Within PBEsol on HSE06 geometries, the (Bi(Ge) + C(Ge)) complex in diamond-cubic Ge (at the measured lattice, charge 0, spin 1/2, about C3v symmetry, nucleus: Ge with 3 Ge at 2.43 Å and 1 Bi at 2.72 Å, 4.47 Å from the atom with the most spin, mean of 3 alike) (remark: the isotropic part lacks core polarization) is found to have an isotropic ⁷³Ge hyperfine constant of -13.8 MHz and a ⁷³Ge dipolar hyperfine constant T (A∥ = a_iso + 2T) of -2.68 MHz.
Within r2SCAN meta-GGA, N on O's site in monoclinic ZrO2 [P21/c] (on the O site with 3 Zr neighbours at a mean 2.09 Å, net spin 1 μB at charge +4 and 0 μB at charge +3, in a metastable form at charge +3) (remark: it has rearranged away from the named sites; one charge is never the lowest (negative U); other motions may carry the capture; from an extrapolated curve; such barriers missed their lab check, and real ones can be far lower) is found to have a Marcus activation energy for electron capture by the defect in charge state +4 of 0.37 eV.
Si on C's site near the interface of SiO2 on the polar faces of 4H-SiC (model 3) (0.7 Å into the 4H-SiC from interface 1, the Si face, (0001), of 4H-SiC against SiO2, at a site bonded to 4 Si) was studied in HSE06 hybrid DFT (remark: one site in one model; a metastable level; this method missed its lab check), where its E(+2/+1) − E_V in terms of the 4H-SiC valence band edge equals 0.09 eV, its E_C − ε(+2/+1) of 4H-SiC equals 3.05 eV, its thermodynamic transition level ε(+2/+1) relative to the valence band maximum of amorphous SiO2 equals 2.60 eV, its E_c − E(+2/+1), amorphous SiO2 equals 4.87 eV, its E(+1/0) − E_V in terms of the 4H-SiC valence band edge equals 0.00 eV and its E_C − ε(+1/0) of 4H-SiC equals 3.14 eV.
Within r2SCAN ΔSCF on HSE06 geometries, an O atom (bonded to 1 Ga at 1.84 Å, 1 Zn at 1.96 Å and 1 In at 2.05 Å; 1.5 Å from the defect's centre; 5.9 Å into the amorphous In3GaZn2O8 from the interface) at an O vacancy (charge 0; 6.8 Å into the amorphous In3GaZn2O8 from the interface) in a stack of amorphous Al2O3 on amorphous In3GaZn2O8 (remark: atoms' shifts narrowly missed their lab check; one small model of the interface; includes a wider rearrangement of the stack; atoms move off their sites) is found to have a defect-induced shift in the O 1s binding energy of the same atom of -0.53 eV.